Computed values

HSE06 hybrid DFT gives Na$_{2}$AgI$_{3}$ (space group Immm) a calculated smallest direct gap of 3.744 eV.
HSE06 hybrid DFT predicts that NbFeP (space group F$\bar{4}$3m) (on the lattice of NbFeAs) has a calculated smallest direct gap of 2.129 eV and a largest spin moment on one atom of 0.000 μB.
DFT (PBEsol) gives BeTe (space group P42/mnm) a calculated smallest direct gap of 2.162 eV. Measurements on BeTe (F-43m) find a smallest direct gap of 4.1 eV (298 K).
r2SCAN meta-GGA gives Cd$_{2}$SiO$_{4}$ (space group I$\bar{4}$2d) a calculated smallest direct gap of 2.117 eV.